ωB97X-D3(BJ) gives gaseous As(OMe)2 (name: dimethoxoarsenic) a As-O distance (center to ligand) of 1.777 Å and a O-As-O angle of 100 degrees.
ωB97X-D3(BJ) gives gaseous AsOF3 (name: trifluorooxoarsenic) a As-O distance of 1.587 Å, a As-F distance (center to ligand) of 1.682 Å, a F-As-F angle of 99 degrees and a F-As-O angle of 118 degrees.
B3LYP-D4/C-PCM predicts that the transition state in the aqueous cleavage of the As-O bond of As(OH)2-OAs(OH)2 (a cluster model of the native oxide of a III-V compound of As) by HF (3 further explicit waters, etchant at 1 mol/L, direct path with no adduct; at this point: As-F forms, As-O breaks and 4 H transfers) has a As-O distance (bond to the leaving group) of 1.909 Å, a magnitude of the imaginary frequency of 540 cm-1, a As-F distance (forming bond) of 2.226 Å and an angle between the forming bond and the bond to the leaving group of 168 degrees.
ωB97X-D3(BJ) gives gaseous AsOI2⁻ (singlet, anion of: diiodooxoarsenic) a As-O distance of 1.623 Å, a As-I distance (center to ligand) of 2.696 Å, a I-As-I angle of 96 degrees and a I-As-O angle of 105 degrees.